Calculated properties

With DFT (r2SCAN), we obtain for Dy3NiSn3 (Imm2) an E_f of -0.69 eV atom⁻¹.